We ran MACE-MPA-0 (machine-learned potential) on LaZnPO (R-3m) and found that its isotropic shear modulus μ (Hill approximation) is 48.49 GPa, its VRH Young's modulus is 125.8 GPa, its elastic stiffness c11 is 162.0 GPa, its elastic stiffness c12 is 72.52 GPa, its elastic stiffness c13 is 65.62 GPa and its elastic stiffness c33 is 203.8 GPa.

When BaSrZrPdO$_{6}$ (F-43m) is calculated with LC-ωPBE, the isotropic shear modulus μ (Hill approximation) is 111.0 GPa, the VRH Young's modulus is 278.4 GPa, the highest Γ-point phonon frequency of the simulation cell is 842.8 cm^-1, the polycrystalline Poisson's ratio ν (Hill average) is 0.254, the longitudinal sound speed in the polycrystalline material is 7.148 km s⁻¹ and the v$_{t}$ (polycrystal) is 4.104 km s⁻¹.

When Ge$_{2}$Sn$_{2}$S$_{3}$Se (R3m) is calculated with PBEsol, the isotropic shear modulus μ (Hill approximation) is 23.43 GPa, the VRH Young's modulus is 60.67 GPa, the elastic stiffness c11 is 104.7 GPa, the elastic stiffness c12 is 25.03 GPa, the elastic stiffness c13 is 34.51 GPa and the elastic stiffness c33 is 58.11 GPa.

We ran r²SCAN on ordered InAs$_{0.8}$Sb$_{0.2}$ (I-4m2) and found that its isotropic shear modulus μ (Hill approximation) is 26.91 GPa, its VRH Young's modulus is 69.25 GPa, its elastic stiffness c11 is 95.73 GPa, its elastic stiffness c12 is 24.87 GPa, its elastic stiffness c13 is 42.20 GPa and its elastic stiffness c33 is 77.09 GPa.

We ran PBEsol on Fr$_{2}$Rb$_{4}$IBr$_{5}$ (C2/m) and found that its isotropic shear modulus μ (Hill approximation) is 5.98 GPa, its VRH Young's modulus is 15.48 GPa, its highest Γ-point phonon frequency of the simulation cell is 103.4 cm^-1, its mixing energy relative to FrRb$_{2}$Br$_{3}$ and FrRb$_{2}$I$_{3}$ in the P-3m1 structure is 3.073 meV atom⁻¹, its polycrystalline Poisson's ratio ν (Hill average) is 0.294 and its longitudinal sound speed in the polycrystalline material is 2.239 km s⁻¹.

We ran PBEsol on Ba$_{2}$Sr$_{2}$Ca$_{4}$Si$_{3}$Ge (I4mm) and found that its isotropic shear modulus μ (Hill approximation) is 17.75 GPa, its VRH Young's modulus is 45.16 GPa, its elastic stiffness c11 is 58.88 GPa, its elastic stiffness c12 is 11.10 GPa, its elastic stiffness c13 is 24.84 GPa and its elastic stiffness c33 is 61.02 GPa.

When Cd6Te5Se (Cm) is calculated with PET-OMat-S (machine-learned potential), the isotropic shear modulus μ (Hill approximation) is 13.51 GPa, the VRH Young's modulus is 36.02 GPa, the highest Γ-point phonon frequency of the simulation cell is 162.2 cm^-1, the mixing energy relative to CdSe and CdTe in the R3m structure is 6.790 meV atom⁻¹, the polycrystalline Poisson's ratio ν (Hill average) is 0.333 and the longitudinal sound speed in the polycrystalline material is 3.142 km s⁻¹.

When the lithium barium telluride Li$_{2}$BaTe$_{2}$ (I4/mmm) is calculated with MACE-MPA-0 (machine-learned potential), the isotropic shear modulus μ (Hill approximation) is 15.53 GPa, the VRH Young's modulus is 38.86 GPa, the elastic stiffness c11 is 62.86 GPa, the elastic stiffness c12 is 7.94 GPa, the elastic stiffness c13 is 11.94 GPa and the elastic stiffness c33 is 46.11 GPa.

We ran CHGNet 0.3.0 (machine-learned potential) on the lutetium scandium vanadium oxide LuScV$_{2}$O$_{8}$ (I-4m2) and found that its isotropic shear modulus μ (Hill approximation) is 36.06 GPa, its VRH Young's modulus is 99.32 GPa, its elastic stiffness c11 is 211.6 GPa, its elastic stiffness c12 is 77.69 GPa, its elastic stiffness c13 is 98.35 GPa and its elastic stiffness c33 is 248.7 GPa.

When Hf$_{2}$TiRh$_{3}$Ni$_{2}$B (Amm2) is calculated with MACE-MPA-0 (machine-learned potential), the isotropic shear modulus μ (Hill approximation) is 67.66 GPa, the VRH Young's modulus is 180.7 GPa, the highest Γ-point phonon frequency of the simulation cell is 447.9 cm^-1, the mixing energy relative to Hf$_{3}$Rh$_{3}$Ni$_{2}$B and Ti$_{3}$Rh$_{3}$Ni$_{2}$B in the P-62m structure is 10.67 meV atom⁻¹, the polycrystalline Poisson's ratio ν (Hill average) is 0.335 and the longitudinal sound speed in the polycrystalline material is 4.962 km s⁻¹.

We ran PBEsol on Mg2Cd2Sn2Se5S (Cm) and found that its isotropic shear modulus μ (Hill approximation) is 29.25 GPa, its VRH Young's modulus is 76.24 GPa, its highest Γ-point phonon frequency of the simulation cell is 251.4 cm^-1, its mixing energy relative to MgCdSnS$_{3}$ and MgCdSnSe$_{3}$ in the P3m1 structure is 2.699 meV atom⁻¹, its polycrystalline Poisson's ratio ν (Hill average) is 0.303 and its longitudinal sound speed in the polycrystalline material is 4.252 km s⁻¹.

When the Ta-Cu-Ga compound TaCuGa$_{2}$ (P4/mmm) is calculated with PET-OMAD-S (machine-learned potential), the isotropic shear modulus μ (Hill approximation) is 65.42 GPa, the VRH Young's modulus is 169.6 GPa, the elastic stiffness c11 is 204.8 GPa, the elastic stiffness c12 is 103.7 GPa, the elastic stiffness c13 is 101.8 GPa and the elastic stiffness c33 is 224.0 GPa.

We ran HSE06 on the yttrium tin nitride YSn$_{2}$N$_{3}$ (P-3m1) and found that its isotropic shear modulus μ (Hill approximation) is 40.53 GPa, its VRH Young's modulus is 111.9 GPa, its elastic stiffness c11 is 240.6 GPa, its elastic stiffness c12 is 119.8 GPa, its elastic stiffness c13 is 102.8 GPa and its elastic stiffness c33 is 274.4 GPa.

We ran Stillinger-Weber (force field) on ordered Zn$_{0.5}$Hg$_{0.5}$Se (Cm) and found that its isotropic shear modulus μ (Hill approximation) is 22.47 GPa, its VRH Young's modulus is 59.75 GPa, its highest Γ-point phonon frequency of the simulation cell is 318.2 cm^-1, its polycrystalline Poisson's ratio ν (Hill average) is 0.329, its longitudinal sound speed in the polycrystalline material is 3.564 km s⁻¹ and its v$_{t}$ (polycrystal) is 1.798 km s⁻¹.

We ran r²SCAN on the magnesium vanadium oxide Mg$_{2}$VO$_{4}$ (C2/m) and found that its isotropic shear modulus μ (Hill approximation) is 47.75 GPa, its VRH Young's modulus is 129.5 GPa, its largest on-site spin moment is 0.862 μB, its polycrystalline Poisson's ratio ν (Hill average) is 0.355, its longitudinal sound speed in the polycrystalline material is 7.894 km s⁻¹ and its v$_{t}$ (polycrystal) is 3.738 km s⁻¹.

We ran PBEsol on the scandium indium sulfide ScInS$_{2}$ (R3m) and found that its isotropic shear modulus μ (Hill approximation) is 29.21 GPa, its VRH Young's modulus is 73.85 GPa, its elastic stiffness c11 is 92.10 GPa, its elastic stiffness c12 is 28.61 GPa, its elastic stiffness c13 is 28.38 GPa and its elastic stiffness c33 is 117.0 GPa.

When alpha-MgSO$_{4}$ is calculated with PET-OMAD-S (machine-learned potential), the isotropic shear modulus μ (Hill approximation) is 51.87 GPa, the VRH Young's modulus is 124.7 GPa, the polycrystalline Poisson's ratio ν (Hill average) is 0.202, the longitudinal sound speed in the polycrystalline material is 6.811 km s⁻¹, the v$_{t}$ (polycrystal) is 4.161 km s⁻¹ and the θ$_{D}$ from the mean sound velocity is 612.9 K.

We ran PET-OMat-S (machine-learned potential) on the Zr-Rh-Pt-In compound ZrRhPtIn (I-4m2) and found that its isotropic shear modulus μ (Hill approximation) is 61.06 GPa, its VRH Young's modulus is 162.7 GPa, its elastic stiffness c11 is 208.8 GPa, its elastic stiffness c12 is 137.2 GPa, its elastic stiffness c13 is 128.6 GPa and its elastic stiffness c33 is 248.8 GPa.

We ran EAM (force field) on TiCuAl6 (Fm-3m) and found that its isotropic shear modulus μ (Hill approximation) is 33.23 GPa, its VRH Young's modulus is 87.74 GPa, its elastic stiffness c11 is 112.8 GPa, its elastic stiffness c12 is 65.63 GPa, its elastic stiffness c44 is 41.80 GPa and its polycrystalline Poisson's ratio ν (Hill average) is 0.320.

When the lanthanum zinc nickel antimonide La$_{2}$ZnNiSb$_{2}$ (P-6m2) is calculated with PET-OMat-S (machine-learned potential), the isotropic shear modulus μ (Hill approximation) is 36.95 GPa, the VRH Young's modulus is 94.67 GPa, the elastic stiffness c11 is 122.1 GPa, the elastic stiffness c12 is 63.23 GPa, the elastic stiffness c13 is 46.11 GPa and the elastic stiffness c33 is 100.8 GPa.

We ran PET-OMAD-S (machine-learned potential) on KBeSb (P-6m2) and found that its isotropic shear modulus μ (Hill approximation) is 25.90 GPa, its VRH Young's modulus is 62.05 GPa, its elastic stiffness c11 is 103.3 GPa, its elastic stiffness c12 is 19.23 GPa, its elastic stiffness c13 is 6.32 GPa and its elastic stiffness c33 is 55.47 GPa.

We ran MACE-MPA-0 (machine-learned potential) on Ag$_{2}$GeTe$_{2}$O (Cmc2$_{1}$) and found that its isotropic shear modulus μ (Hill approximation) is 10.31 GPa, its VRH Young's modulus is 27.24 GPa, its polycrystalline Poisson's ratio ν (Hill average) is 0.321, its longitudinal sound speed in the polycrystalline material is 2.647 km s⁻¹, its v$_{t}$ (polycrystal) is 1.360 km s⁻¹ and its θ$_{D}$ from the mean sound velocity is 149.7 K.

We ran SevenNet-l3i5+D3(BJ) (machine-learned potential) on YAlCO (R-3m) and found that its isotropic shear modulus μ (Hill approximation) is 93.46 GPa, its VRH Young's modulus is 235.4 GPa, its elastic stiffness c11 is 287.5 GPa, its elastic stiffness c12 is 89.03 GPa, its elastic stiffness c13 is 108.6 GPa and its elastic stiffness c33 is 278.7 GPa.

We ran PBEsol on In3GaAl2Sb6 (P-4m2) and found that its isotropic shear modulus μ (Hill approximation) is 24.64 GPa, its VRH Young's modulus is 63.07 GPa, its elastic stiffness c11 is 85.56 GPa, its elastic stiffness c12 is 21.60 GPa and its elastic stiffness c13 is 36.49 GPa.